Crystal & Space group & Case & Functional & Result & observed \\
\hline
tetragonal PbAlI5 & P4/n, No. 85 & - & r²SCAN+rVV10 & density 4.91 g/cm³; energy above competing phases 28 meV/atom; cohesive energy 2.73 eV/atom & - \\
hexagonal VS & P6_3/mmc, No. 194 & - & DFT-r2SCAN & density 4.40 g/cm³; energy above competing phases -101 meV/atom; cohesive energy 5.13 eV/atom & density = 4.89 g/cm³ (hexagonal, theoretical density) \\
delafossite CuGaO2 & - & - & DFT-r2SCAN & density 6.27 g/cm³; energy above competing phases -9 meV/atom & density = 6.034 g/cm³ (X-ray) \\
orthorhombic LaNi5Sb3 & Pnma, No. 62 & - & DFT-r2SCAN & density 8.68 g/cm³; energy above competing phases 50 meV/atom; cohesive energy 4.29 eV/atom; states at Fermi level 0.51 per eV per atom & - \\
Sb2O3(TeO3) & P21 & - & DFT-r2SCAN & density 5.28 g/cm³; energy above competing phases 37 meV/atom; cohesive energy 4.03 eV/atom & - \\
monoclinic RbVTeO6 & P2_1, No. 4 & - & DFT-r2SCAN & density 4.75 g/cm³; energy above competing phases 10 meV/atom; cohesive energy 4.62 eV/atom & - \\
tetragonal K2Y2As2O & I4/mmm, No. 139 & - & DFT-r2SCAN & density 3.81 g/cm³; energy above competing phases 40 meV/atom; cohesive energy 4.40 eV/atom & - \\
monoclinic BaZnV2O7 & P2_1/c, No. 14 & - & r²SCAN+rVV10 & density 4.54 g/cm³; energy above competing phases -5 meV/atom; cohesive energy 5.75 eV/atom & - \\
Ti2PbC MAX phase & - & - & DFT-r2SCAN & density 8.39 g/cm³; energy above competing phases -33 meV/atom; cohesive energy 5.63 eV/atom; states at Fermi level 0.51 per eV per atom & density = 8.55 g/cm³ (theoretical density from lattice parameters) \\
tetragonal CsHBr2 & I4/mcm, No. 140 & - & r²SCAN+rVV10 & density 3.65 g/cm³; energy above competing phases -5 meV/atom; cohesive energy 2.71 eV/atom & - \\
rhombohedral LiAgCrO4 & R-3, No. 148 & no spin & r²SCAN+rVV10 & density 3.89 g/cm³; cohesive energy 4.48 eV/atom & - \\
Y2B3C2 & Cmmm & - & r²SCAN+rVV10 & density 4.62 g/cm³; energy above competing phases 5 meV/atom; cohesive energy 6.77 eV/atom; states at Fermi level 0.29 per eV per atom & - \\
orthorhombic V2O5 & Pnma, No. 62 & - & r²SCAN+rVV10 & density 3.49 g/cm³; energy above competing phases 26 meV/atom; cohesive energy 5.93 eV/atom & V2O5 (Pmmn): cohesive energy = 5.6292 eV per atom (0 K); V2O5 (orthorhombic, Pmmn): density = 3.35 g/cm³ \\
orthorhombic CsRb3AgSb & Cmcm, No. 63 & - & DFT-r2SCAN & density 3.87 g/cm³; energy above competing phases 83 meV/atom; cohesive energy 1.66 eV/atom & - \\
tetragonal V4OsSi3 & P-4m2, No. 115 & - & DFT-r2SCAN & density 7.80 g/cm³; energy above competing phases 121 meV/atom; cohesive energy 5.57 eV/atom; states at Fermi level 0.92 per eV per atom & - \\
cubic ThRh3B & Pm-3m, No. 221 & - & DFT-r2SCAN & density 11.92 g/cm³; energy above competing phases -30 meV/atom; cohesive energy 6.62 eV/atom; states at Fermi level 0.08 per eV per atom & - \\
rhombohedral AgGeCl3 & R-3, No. 148 & - & DFT-PBE & density 3.48 g/cm³; energy above competing phases 54 meV/atom; cohesive energy 2.79 eV/atom & - \\
cubic RhZn & Pm-3m, No. 221 & - & DFT-r2SCAN & density 10.50 g/cm³; energy above competing phases -41 meV/atom; cohesive energy 3.89 eV/atom; states at Fermi level 0.47 per eV per atom & - \\
Cs2Pb2O3 & Pmmn & - & r²SCAN+rVV10 & density 6.59 g/cm³; energy above competing phases 5 meV/atom; cohesive energy 3.76 eV/atom & - \\
Ba2BiGaO6 & Fm-3m & - & DFT-r2SCAN & density 7.75 g/cm³; energy above competing phases 5 meV/atom; cohesive energy 4.79 eV/atom & - \\
rhombohedral ZrP & R3m, No. 160 & - & DFT-r2SCAN & density 5.42 g/cm³; cohesive energy 6.05 eV/atom; states at Fermi level 0.215 per eV per atom & ZrP (α, Fm-3m): density = 5.43 g/cm³ (X-ray) \\
Cd8Si25C25 & P3m1 & - & DFT-PBEsol & density 4.63 g/cm³; states at Fermi level 0.04 per eV per atom & - \\
tetragonal Li5NBr2 & P4/mmm, No. 123 & - & r²SCAN+rVV10 & density 2.18 g/cm³; energy above competing phases 149 meV/atom; cohesive energy 2.95 eV/atom & - \\
monoclinic Na3CuGeS4 & C2, No. 5 & - & rev-vdW-DF2 & density 2.74 g/cm³ & - \\